| crystal | system | method | remark | result |
|---|---|---|---|---|
| amorphous InGaZnO4 of low density (5.53 g/cm³) | Zn atom (bonded to 4 O; to 3 O without the defect; 2.18 Å from the defect) at an O vacancy (charge +2; the missing O was bonded to 1 Ga and 2 Zn; nearest metals Zn at 2.2 Å, Ga at 2.3 Å, Zn at 2.5 Å, Zn at 3.1 Å and Ga at 3.7 Å) | DFT (r2SCAN) | such values missed their lab check; a learned potential made the glass | ⁶⁷Zn quadrupole coupling constant (C_Q) -28.3 MHz; quadrupole asymmetry parameter η 0.54 |
| a-InGaZnO (In:Ga:Zn = 10:1:1) | Zn atom (bonded to 5 O; 3.48 Å from the defect) at an O vacancy holding one H (charge +1; as H on metal; the missing O was bonded to 4 In; nearest metals In at 2.0 Å, In at 2.3 Å, In at 2.6 Å, In at 2.7 Å and Ga at 3.4 Å) | LAK on r2SCAN geometries | such values missed their lab check; a learned potential made the glass | ⁶⁷Zn quadrupole coupling constant (C_Q) 15.9 MHz |
| amorphous In-Ga-Zn oxide (In:Ga:Zn = 5:1:6) | Zn atom (bonded to 4 O; 3.05 Å from the defect) at an O vacancy (charge +2; the missing O was bonded to 2 In and 1 Zn; nearest metals Zn at 2.1 Å, In at 2.4 Å, In at 2.4 Å, Zn at 3.0 Å and In at 3.3 Å) | HSE06 on r2SCAN geometries | such values missed their lab check; a learned potential made the glass; includes a lasting rearrangement of the glass | ⁶⁷Zn quadrupole coupling constant (C_Q) 8.1 MHz |
| a-InGaZnO (In:Ga:Zn = 2:1:3) | Zn atom (bonded to 4 O; 3.52 Å from the defect) at an O vacancy holding one H (charge +1; as H on metal; the missing O was bonded to 2 In and 1 Zn; nearest metals Zn at 1.8 Å, In at 2.0 Å, In at 2.3 Å, In at 3.3 Å and Zn at 3.5 Å) | LAK on r2SCAN geometries | such values missed their lab check; a learned potential made the glass | ⁶⁷Zn quadrupole coupling constant (C_Q) 24.1 MHz |
| amorphous In-Ga-Zn oxide (In:Ga:Zn = 1:1:4) | Zn atom (bonded to 4 O at 1.98 to 2.05 Å), defect-free, quenched sample 3 | r2SCAN with semicore states | such values missed their lab check; a learned potential made the glass | ⁶⁷Zn quadrupole coupling constant (C_Q) 14.2 MHz |
| a-GaZnO (Ga:Zn = 1:5) | Zn atom (bonded to 4 O; 3.91 Å from the defect) at an O vacancy holding two H (charge +2; as one H on metal and a hydroxyl; the missing O was bonded to 4 Zn; nearest metals Zn at 2.1 Å, Zn at 2.2 Å, Zn at 2.3 Å, Zn at 2.8 Å and Zn at 3.7 Å) | LAK on r2SCAN geometries | such values missed their lab check; a learned potential made the glass | ⁶⁷Zn quadrupole coupling constant (C_Q) 20.8 MHz |
| a-InZnO (In:Zn = 1:1) | Zn atom (bonded to 4 O at 1.88 to 2.02 Å), defect-free, melt-quenched sample 3 | DFT (r2SCAN) | such values missed their lab check; a learned potential made the glass; the sign means little, as η is near 1 | ⁶⁷Zn quadrupole coupling constant (C_Q) 15.9 MHz; quadrupole asymmetry parameter η 0.99 |
| a-InGaZnO (In:Ga:Zn = 2:1:2) | Zn atom (bonded to 4 O at 1.88 to 2.04 Å), defect-free, melt-quenched sample 2 | HSE06 on r2SCAN geometries | such values missed their lab check; a learned potential made the glass | ⁶⁷Zn quadrupole coupling constant (C_Q) -23.5 MHz |
| a-InZnO (In:Zn = 1:3) | Zn atom (bonded to 4 O; 3.91 Å from the defect) at an O vacancy holding one H (charge -1; as H on metal; the missing O was bonded to 1 In and 3 Zn; nearest metals Zn at 1.9 Å, Zn at 2.0 Å, Zn at 2.1 Å, In at 2.1 Å and Zn at 3.0 Å) | LAK on r2SCAN geometries | such values missed their lab check; a learned potential made the glass; it may ionize in a larger cell; metals trap two of the electrons, and in HSE06 such forms are almost never as stable as charge +1 | ⁶⁷Zn quadrupole coupling constant (C_Q) 34.2 MHz |
| a-InGaZnO (In:Ga:Zn = 3:1:2) | Zn atom (bonded to 4 O at 1.89 to 2.06 Å), defect-free, melt-quenched sample 6 | DFT (r2SCAN) | such values missed their lab check; a learned potential made the glass; the sign means little, as η is near 1 | ⁶⁷Zn quadrupole coupling constant (C_Q) 19.4 MHz; quadrupole asymmetry parameter η 0.97 |
| amorphous In-Ga-Zn oxide (In:Ga:Zn = 2:1:1) | Zn atom (bonded to 4 O at 1.93 to 2.09 Å), defect-free, quenched sample 2 | r2SCAN with semicore states | such values missed their lab check; a learned potential made the glass | ⁶⁷Zn quadrupole coupling constant (C_Q) 16.2 MHz |
| amorphous Ga-Zn oxide (Ga:Zn = 1:1) | Zn atom (bonded to 5 O at 1.94 to 2.39 Å), defect-free, quenched sample 1 | DFT (r2SCAN) | such values missed their lab check; a learned potential made the glass | ⁶⁷Zn quadrupole coupling constant (C_Q) -9.8 MHz; quadrupole asymmetry parameter η 0.41 |
| a-InGaZnO (In:Ga:Zn = 1:3:6) | Zn atom (bonded to 4 O; 3.62 Å from the defect) (the higher in coupling of 2 such) at interstitial H (charge +1; as a hydroxyl; nearest metals Zn at 2.2 Å, Zn at 2.4 Å, Zn at 2.4 Å, Ga at 2.6 Å and Zn at 2.8 Å) | LAK on r2SCAN geometries | such values missed their lab check; a learned potential made the glass; includes a lasting rearrangement of the glass | ⁶⁷Zn quadrupole coupling constant (C_Q) 32.0 MHz |
| a-InZnO (In:Zn = 1:2) | Zn atom (bonded to 4 O; 3.15 Å from the defect) at interstitial H (charge -1; as H on metal; nearest metals In at 1.9 Å, In at 1.9 Å, In at 3.1 Å, Zn at 3.1 Å and Zn at 3.2 Å) | DFT (r2SCAN) | such values missed their lab check; a learned potential made the glass; usually not the lowest form at this charge | ⁶⁷Zn quadrupole coupling constant (C_Q) 16.8 MHz; quadrupole asymmetry parameter η 0.74 |
| a-GaZnO (Ga:Zn = 1:2) | Zn atom (bonded to 4 O; 2.57 Å from the defect) at interstitial H (charge -1; as H on metal; nearest metals Zn at 1.6 Å, Zn at 1.6 Å, Zn at 2.6 Å, Zn at 2.8 Å and Zn at 3.5 Å) | DFT (r2SCAN) | such values missed their lab check; a learned potential made the glass; usually not the lowest form at this charge; includes a lasting rearrangement of the glass | ⁶⁷Zn quadrupole coupling constant (C_Q) 22.8 MHz; quadrupole asymmetry parameter η 0.56 |
| a-InGaZnO (In:Ga:Zn = 3:1:1) | Zn atom (bonded to 4 O; 2.07 Å from the defect) at an O vacancy (charge +2; the missing O was bonded to 2 In, 1 Ga and 1 Zn; nearest metals Zn at 2.1 Å, In at 2.5 Å, In at 2.5 Å, Ga at 2.7 Å and In at 3.5 Å) | LAK on r2SCAN geometries | such values missed their lab check; a learned potential made the glass; includes a lasting rearrangement of the glass; the sign means little, as η is near 1 | ⁶⁷Zn quadrupole coupling constant (C_Q) -26.4 MHz |
| a-InGaZnO (In:Ga:Zn = 5:1:3) | Zn atom (bonded to 4 O; 2.66 Å from the defect) at an O vacancy holding two H (charge +2; as one H on metal and a hydroxyl; the missing O was bonded to 3 In and 1 Ga; nearest metals Ga at 1.8 Å, In at 2.3 Å, In at 2.3 Å, In at 2.3 Å and In at 3.5 Å) | HSE06 on r2SCAN geometries | such values missed their lab check; a learned potential made the glass; the sign means little, as η is near 1 | ⁶⁷Zn quadrupole coupling constant (C_Q) -18.0 MHz |
| amorphous Ga-Zn oxide (Ga:Zn = 2:1) | Zn atom (bonded to 4 O; to 5 O without the defect; 3.20 Å from the defect) at interstitial H (charge -1; as H on metal; nearest metals Ga at 1.6 Å, Ga at 1.9 Å, Ga at 2.6 Å, Zn at 2.7 Å and Zn at 3.2 Å) | HSE06 on r2SCAN geometries | such values missed their lab check; a learned potential made the glass; usually not the lowest form at this charge | ⁶⁷Zn quadrupole coupling constant (C_Q) -21.0 MHz |
| a-InGaZnO (In:Ga:Zn = 4:2:3) | Zn atom (bonded to 4 O; 2.97 Å from the defect) at an O vacancy (charge +2; the missing O was bonded to 1 In, 1 Ga and 1 Zn; nearest metals Zn at 2.1 Å, Ga at 2.4 Å, In at 2.5 Å, In at 3.0 Å and Zn at 3.0 Å) | DFT (r2SCAN) | such values missed their lab check; a learned potential made the glass | ⁶⁷Zn quadrupole coupling constant (C_Q) 27.1 MHz; quadrupole asymmetry parameter η 0.66 |